First-principles data

* W3Ru2Si10 in C2/m: r2SCAN meta-GGA density of states within about 0.4 eV of the Fermi level 0.171 states/eV per atom
* ordered Cs0.5Na0.5Cd4Sb3 in Pmmm: DFT (PBE) density of states within about 0.4 eV of the Fermi level 0.173 states/eV per atom
* LuCu4Al8 in I4/mmm: DFT (PBE) density of states within about 0.4 eV of the Fermi level 0.274 states/eV per atom
* CaPb in P4/mmm: r2SCAN+rVV10 density of states within about 0.4 eV of the Fermi level 0.369 states/eV per atom
* Ni2AuSn in Pm-3m: DFT (PBEsol) density of states within about 0.4 eV of the Fermi level 0.556 states/eV per atom
* Mo3ReS8 in Imm2, +2.4% uniaxial strain along [100]: r2SCAN meta-GGA (remark: doubtful) density of states within about 0.4 eV of the Fermi level 0.249 states/eV per atom
* Sn3As4 in P6_3/m: DFT-LDA density of states within about 0.4 eV of the Fermi level 0.284 states/eV per atom
* Au2CuGe3 in P-3m1, on the lattice of Au2CuSn3: DFT (PBE) density of states within about 0.4 eV of the Fermi level 0.441 states/eV per atom
* NbSSe in P-6m2, -1.5% biaxial strain in the (0001) plane: GFN1-xTB (tight binding) density of states within about 0.4 eV of the Fermi level 1.047 states/eV per atom, energy relative to the unstrained cell 2.392 meV/atom, mean in-plane stress, positive in tension -1.770 GPa
* FeCo2PtAl8 in P4/mmm, at 4 GPa: DFT (PBEsol) density of states within about 0.4 eV of the Fermi level 0.574 states/eV per atom
* ordered Hf0.25Ti0.75Si2 in Amm2, -2% biaxial strain in the (100) plane: DFT (PBE) density of states within about 0.4 eV of the Fermi level 0.276 states/eV per atom, energy relative to the unstrained cell 9.954 meV/atom, mean in-plane stress, positive in tension -5.342 GPa
* W3Zr5Si6Ge2 in Pmm2: DFT-LDA density of states within about 0.4 eV of the Fermi level 0.493 states/eV per atom
* InGa5N5Sb in P3m1: DFT (PBE) density of states within about 0.4 eV of the Fermi level 0.106 states/eV per atom
* ordered Si2.5Ge0.5P4 in Pm, +3% biaxial strain in the (010) plane: DFT (PBE) density of states within about 0.4 eV of the Fermi level 0.175 states/eV per atom, energy relative to the unstrained cell 14.78 meV/atom, mean in-plane stress, positive in tension 3.546 GPa
* TaPt4S10 in C2/m, -3% biaxial strain in the (100) plane, other dimensions held: PBE+D3(BJ) (remark: doubtful) density of states within about 0.4 eV of the Fermi level 0.258 states/eV per atom
* TiCrAlC in P3m1, at 4 GPa: DFT (PBEsol) density of states within about 0.4 eV of the Fermi level 0.605 states/eV per atom
* Mn2AuZn in P4/mmm: DFT (PBEsol) density of states within about 0.4 eV of the Fermi level 0.674 states/eV per atom, largest spin moment on one atom 3.423 μB
* Li2VSe2 in Fmm2: DFT (PBE) density of states within about 0.4 eV of the Fermi level 0.509 states/eV per atom, spin polarisation near the Fermi level 79.42 %, largest spin moment on one atom 2.415 μB
* Co2Ni3Si10 in I4/mmm, at 6 GPa: LAK density of states within about 0.4 eV of the Fermi level 0.146 states/eV per atom
* TlTi5S8 in C2/m, +2.4% biaxial strain in the (001) plane: optB88-vdW density of states within about 0.4 eV of the Fermi level 0.685 states/eV per atom
* TiMo2NbO8 in Cmm2, on the lattice of TiV2NbO8: LAK density of states within about 0.4 eV of the Fermi level 0.304 states/eV per atom
* TaSi3C2Ge2 in P3m1: r2SCAN meta-GGA density of states within about 0.4 eV of the Fermi level 0.354 states/eV per atom
* CoNiSi4 in R-3m, +2% uniaxial strain along [11-20], other dimensions held: DFT-LDA density of states within about 0.4 eV of the Fermi level 0.225 states/eV per atom
* CoPtSi2 in Pm: r2SCAN meta-GGA density of states within about 0.4 eV of the Fermi level 0.208 states/eV per atom